{"compound": "AgSb", "space_group": "P-1", "method": "r²SCAN", "CIE L*": 81, "colour parameter a*": -1, "colour coordinate b*": -1, "CIELAB chroma C*": 2}
{"compound": "tetragonal Rh2HfY", "space_group": "P4/mmm", "method": "r²SCAN", "EFG Vzz (Y) [×10²¹ V/m²]": -5.69, "asymmetry parameter η of the Y EFG tensor": 0.00, "EFG Vzz (Hf) [×10²¹ V/m²]": 0.85, "asymmetry parameter η of the Hf EFG tensor": 0.00, "absolute value of the nuclear quadrupole coupling constant of hafnium [MHz]": 69.3, "maximum hafnium nuclear quadrupole resonance (NQR) frequency [MHz]": 14.8}
{"compound": "monoclinic AuAgSbTe3", "space_group": "P2_1/m", "system": "121Sb Mössbauer spectrum", "method": "r2SCAN+rVV10", "antimony isomer shift referenced to InSb [mm/s]": -4.65, "eQV_zz(Sb) [mm/s]": 3.14, "EFG Vzz (Sb) [×10²¹ V/m²]": -7.16, "asymmetry parameter η of the Sb EFG tensor": 0.30}
{"compound": "orthorhombic ThSr3S7", "space_group": "Imm2", "method": "r2SCAN+rVV10", "mh* along b [m_e]": 0.63, "a-axis hole mass mh,a [m_e]": 1.3, "mh* (∥ c) [m_e]": 24}
{"compound": "orthorhombic Rh5CoCr6", "space_group": "Immm", "method": "r²SCAN", "calculated VBM–CBM gap [eV]": 0.00}
{"compound": "cubic InAg2Mg", "space_group": "Fm-3m", "method": "r²SCAN", "shear modulus G [GPa]": 26.0, "elastic modulus (E) [GPa]": 70.3, "Poisson's ratio σ": 0.35, "ρ_calc [g/cc]": 7.87, "bulk modulus of elasticity [GPa]": 80.1, "universal elastic anisotropy (AU)": 7.0}
{"compound": "CaRu4Si2", "space_group": "Cmmm", "method": "r²SCAN", "plasma energy [eV]": 2.54, "Fermi-surface rms average of vF [×10⁵ m/s]": 3.68, "ρ·λ [×10⁻¹⁶ Ω m²]": 30.8, "minimum plasma energy ħω_p [eV]": 1.22, "ωp,max [eV]": 3.30, "resistivity–mean free path product along the best axis [×10⁻¹⁶ Ω m²]": 19.7}
{"compound": "monoclinic Ga2BaSi2O8", "space_group": "P2_1/c", "method": "r²SCAN", "electron effective mass [m_e]": 0.47}
{"compound": "monoclinic U2CeSe6", "space_group": "C2/m", "method": "r2SCAN+rVV10", "remark": "One compound that might be among its lowest competing phases, Ce2U2Se9 (structure by analogy, space group Pmma, with 26 atoms in its primitive cell), went uncalculated, so the energy above the hull may be too low", "energy above the hull (EAH) [meV per atom]": 99}
{"compound": "orthorhombic Sn7Ni2Ce3", "space_group": "Cmmm", "method": "r²SCAN", "volume-normalised absorption cross-section of a small spherical particle in water over 400–700 nm [μm²/μm³]": 14, "volume-normalised absorption cross-section of a small spherical particle in water over 700–1350 nm [μm²/μm³]": 4.7}
{"compound": "tetragonal AuCu9Pd2", "space_group": "P4/mmm", "method": "r²SCAN", "elastic modulus c11 [GPa]": 210, "elastic modulus c12 [GPa]": 144, "elastic modulus c13 [GPa]": 147, "elastic modulus c33 [GPa]": 208, "elastic modulus c44 [GPa]": 83.6, "elastic modulus c66 [GPa]": 81.6}
{"compound": "hexagonal Sn3Ir2Ti3", "space_group": "P-62m", "system": "193Ir Mössbauer spectrum", "method": "r²SCAN", "Ir IS vs. Ir metal [mm/s]": 0.70}
{"compound": "triclinic Pu3CuCs2O12", "space_group": "P-1", "method": "r2SCAN+U", "magnetic polarization J [T]": 0.19}
{"compound": "InGaTe", "space_group": "P3m1", "method": "r2SCAN+rVV10", "interband contribution to ε2 at 0.5 eV": 9.9, "interband contribution to ε2 at 0.75 eV": 13, "interband contribution to ε2 at 1 eV": 21, "interband contribution to ε2 at 1.25 eV": 30, "interband contribution to ε2 at 1.5 eV": 33, "interband contribution to ε2 at 2 eV": 44}
{"compound": "hexagonal InPt2Sb", "space_group": "P-6m2", "method": "r²SCAN", "mean Pt Bader volume [Å^3]": 21.9, "mean In Bader volume [Å^3]": 17.1, "mean Sb Bader volume [Å^3]": 20.6}
{"compound": "rhombohedral Cm6WO12", "space_group": "R-3", "method": "HSE", "calculated minimum direct band gap [eV]": 3.45, "calculated fundamental gap including spin–orbit effects [eV]": 2.87}
{"compound": "Zr4Ru7As6", "space_group": "Im-3m", "method": "r²SCAN", "Zr 4d contribution to N(EF) in states per eV per Zr atom": 0.26, "Ru 4d contribution to N(EF) in states per eV per Ru atom": 0.89, "As 4s contribution to N(EF) in states per eV per As atom": 0.010, "As 4p contribution to N(EF) in states per eV per As atom": 0.073}
{"compound": "orthorhombic Sn2OBrF", "space_group": "Cmme", "method": "r²SCAN", "energy above the hull (EAH) [meV per atom]": 34, "cohesion energy [eV/atom]": 3.82, "ρ_calc [g/cc]": 5.71, "ΔHf (incl. SOC) [eV/atom]": -1.495}
{"compound": "orthorhombic AgK2RbO2", "space_group": "Pnnm", "method": "r²SCAN", "a-axis hole mass mh,a [m_e]": 9.9, "mh* along b [m_e]": 12, "mh* (∥ c) [m_e]": 12}
{"compound": "V5Pd", "space_group": "Cmmm", "method": "r²SCAN", "V–V nearest-neighbor distance [Å]": 2.47, "V–Pd nearest-neighbor distance [Å]": 2.65}
{"compound": "tetragonal NbK2F6", "space_group": "P4_2/mnm", "method": "r²SCAN", "energy above the hull (EAH) [meV per atom]": 36, "cohesion energy [eV/atom]": 4.73, "ρ_calc [g/cc]": 2.76}
{"compound": "rhombohedral In4Ca2SrBa", "space_group": "R-3m", "method": "r²SCAN", "volume-normalised absorption cross-section of a small spherical particle in water over 400–700 nm [μm²/μm³]": 26, "volume-normalised absorption cross-section of a small spherical particle in water over 700–1350 nm [μm²/μm³]": 6.5}
{"compound": "La2ScIn3", "space_group": "P4/mmm", "method": "r²SCAN", "R(450 nm) [%]": 54, "R(550 nm) [%]": 58, "R(633 nm) [%]": 58, "R(650 nm) [%]": 59}
{"compound": "tetragonal InNbHf2", "space_group": "P4/mmm", "method": "r²SCAN", "mean Hf Bader volume [Å^3]": 18.1, "mean Nb Bader volume [Å^3]": 21.7, "mean In Bader volume [Å^3]": 25.8}